First-principles data

r2SCAN+rVV10 run on Mg-doped t-ZrO₂ (P42/nmc) with 3.12% cation substitution, 1.56% charge-compensating and 3.12% uncompensated O vacancies per O site, stress-free, one quasi-random Zr31MgO61 cell finished: mean qB(Mg) = 1.77 e, mean qB(Zr) = 2.62 e, mean qB(O) = -1.36 e